## cubic Y₂O₃, H in an interstitial position, charge +1, atom: Y with 6 O at 2.22 to 2.36 Å and 1 H at 2.32 Å, 2.3 Å from the defect
r2SCAN ΔSCF results
remark: such values missed their lab check, which had only other elements
Y 3d BE shift referenced to the same crystallographic site in the pristine host: 0.31 eV
Y 3d binding energy minus its site-averaged value in the defect-free lattice: 0.29 eV
initial-state contribution to the Y 3d core-level shift relative to the same site in the perfect crystal: 0.32 eV
core-hole screening component of the yttrium 3d XPS chemical shift vs. the same crystallographic site in the defect-free crystal: -0.01 eV